compound & case & functional & remark & result \\
\hline
indium gallium oxide (amorphous, 1 In per 5 Ga) & Ga atom (bonded to 4 O; to 5 O without the defect; 3.90 Å from the defect) at an O vacancy (charge +2; the missing O was bonded to 3 Ga; nearest metals Ga at 1.9 Å, Ga at 2.2 Å, Ga at 2.8 Å, Ga at 3.0 Å and Ga at 3.3 Å) & r2SCAN & not checked against measurements; a learned potential made the glass; includes a lasting rearrangement of the glass; without the cell's charged background, about 0.2 eV higher per unit of positive charge; with the core hole its sign may differ & initial-state Ga 1s binding-energy shift (relative to its element's mean in the defect-free film) 0.16 eV; initial-state Ga 1s binding-energy shift (relative to the same atom without the defect) 0.08 eV \\
amorphous Ga-Zn oxide (Ga:Zn = 2:1) & Ga atom (bonded to 4 O; 2.46 Å from the defect) at interstitial H (charge -1; as a hydroxyl; nearest metals Ga at 2.5 Å, Zn at 2.5 Å, Zn at 2.5 Å, Zn at 2.6 Å and Ga at 2.7 Å) & r2SCAN & not checked against measurements; a learned potential made the glass; metals trap two of the electrons; includes a lasting rearrangement of the glass; without the cell's charged background, about 0.2 eV higher per unit of positive charge; with the core hole its sign may differ & initial-state Ga 1s binding-energy shift (relative to its element's mean in the defect-free film) 0.44 eV; initial-state Ga 1s binding-energy shift (relative to the same atom without the defect) 0.49 eV \\
am-Ga₂O₃ & Ga atom (bonded to 4 O; 2.55 Å from the defect) at an O vacancy (charge +2; the missing O was bonded to 3 Ga; nearest metals Ga at 2.0 Å, Ga at 2.2 Å, Ga at 2.6 Å, Ga at 3.1 Å and Ga at 3.4 Å) & r2SCAN & not checked against measurements; a learned potential made the glass; without the cell's charged background, about 0.2 eV higher per unit of positive charge; with the core hole its sign may differ & initial-state Ga 1s binding-energy shift (relative to its element's mean in the defect-free film) 0.57 eV; initial-state Ga 1s binding-energy shift (relative to the same atom without the defect) 0.68 eV \\
a-In–Ga–Zn–O with cation ratio In:Ga:Zn = 2:3:1 & Ga atom (bonded to 5 O; to 4 O without the defect; 2.54 Å from the defect) at interstitial H (charge -1; as a hydroxyl; nearest metals Ga at 2.5 Å, In at 2.6 Å, In at 2.7 Å, In at 3.0 Å and In at 3.2 Å) & r2SCAN & not checked against measurements; a learned potential made the glass; it may ionize in a larger cell; metals trap two of the electrons, and in HSE06 such forms are almost never as stable as charge +1; without the cell's charged background, about 0.2 eV higher per unit of positive charge; with the core hole its sign may differ & initial-state Ga 1s binding-energy shift (relative to its element's mean in the defect-free film) -0.13 eV; initial-state Ga 1s binding-energy shift (relative to the same atom without the defect) 0.01 eV \\
gallium zinc oxide (amorphous, 5 Ga per 1 Zn) & Ga atom (neighbours O at 1.81, 1.85 and 1.95 Å; H at 1.55 Å; nearest metal Ga at 2.73 Å; 1.55 Å from the defect) at an O vacancy holding one H (charge +1; as H on metal; the missing O was bonded to 3 Ga; nearest metals Ga at 1.6 Å, Ga at 2.0 Å, Ga at 3.0 Å, Ga at 3.1 Å and Zn at 3.3 Å) & r2SCAN & not checked against measurements; a learned potential made the glass; includes a lasting rearrangement of the glass; without the cell's charged background, about 0.2 eV higher per unit of positive charge; with the core hole its sign may differ & initial-state Ga 1s binding-energy shift (relative to its element's mean in the defect-free film) 0.03 eV; initial-state Ga 1s binding-energy shift (relative to the same atom without the defect) -0.20 eV \\
a-In–Ga–Zn–O with cation ratio In:Ga:Zn = 1:4:1 & Ga atom (bonded to 6 O; 3.65 Å from the defect) at interstitial H (charge +1; as a hydroxyl; nearest metals Ga at 2.5 Å, Ga at 2.5 Å, Ga at 2.8 Å, Ga at 2.8 Å and In at 3.0 Å) & r2SCAN & not checked against measurements; a learned potential made the glass; without the cell's charged background, about 0.2 eV higher per unit of positive charge; with the core hole its sign may differ & initial-state Ga 1s binding-energy shift (relative to its element's mean in the defect-free film) -0.05 eV; initial-state Ga 1s binding-energy shift (relative to the same atom without the defect) 0.16 eV \\
gallium zinc oxide (amorphous, 1 Ga per 2 Zn) & Ga atom (neighbours O at 1.79, 1.85, 1.86 and 1.90 Å; nearest metal Ga at 2.77 Å), defect-free, melt-quenched sample 6 & r2SCAN & not checked against measurements; a learned potential made the glass & initial-state Ga 1s binding-energy shift (relative to its element's mean in the defect-free film) -0.19 eV \\
a-In–Ga–Zn–O with cation ratio In:Ga:Zn = 1:2:1 & Ga atom (bonded to 4 O; to 5 O without the defect; 3.45 Å from the defect) at interstitial H (charge -1; as a hydroxyl; nearest metals Zn at 2.3 Å, Zn at 2.4 Å, Ga at 2.6 Å, Zn at 2.8 Å and Ga at 3.1 Å) & r2SCAN & not checked against measurements; a learned potential made the glass; metals trap two of the electrons, and in HSE06 such forms are almost never as stable as charge +1; without the cell's charged background, about 0.2 eV higher per unit of positive charge; with the core hole its sign may differ & initial-state Ga 1s binding-energy shift (relative to its element's mean in the defect-free film) -0.24 eV; initial-state Ga 1s binding-energy shift (relative to the same atom without the defect) -0.20 eV \\
gallium zinc oxide (amorphous, 1 Ga per 1 Zn) & Ga atom (bonded to 4 O; 3.87 Å from the defect) at interstitial H (charge -1; as a hydroxyl; nearest metals Zn at 2.4 Å, Zn at 2.5 Å, Ga at 2.6 Å, Ga at 2.7 Å and Zn at 2.7 Å) & r2SCAN & not checked against measurements; a learned potential made the glass; metals trap two of the electrons; includes a lasting rearrangement of the glass; without the cell's charged background, about 0.2 eV higher per unit of positive charge; with the core hole its sign may differ & initial-state Ga 1s binding-energy shift (relative to its element's mean in the defect-free film) -0.34 eV; initial-state Ga 1s binding-energy shift (relative to the same atom without the defect) -0.46 eV \\
indium gallium oxide (amorphous, 1 In per 2 Ga) & Ga atom (with a share of the trapped electrons; neighbours O at 1.87, 1.89 and 1.91 Å; nearest metal Ga at 2.53 Å; 2.46 Å from the defect) at interstitial H (charge -1; as a hydroxyl; nearest metals Ga at 2.5 Å, Ga at 2.6 Å, In at 2.6 Å, Ga at 2.8 Å and In at 2.8 Å) & r2SCAN & not checked against measurements; a learned potential made the glass; metals trap two of the electrons, and in HSE06 such forms are almost never as stable as charge +1; includes a lasting rearrangement of the glass; without the cell's charged background, about 0.2 eV higher per unit of positive charge; with the core hole its sign may differ & initial-state Ga 1s binding-energy shift (relative to its element's mean in the defect-free film) -0.05 eV; initial-state Ga 1s binding-energy shift (relative to the same atom without the defect) 0.05 eV \\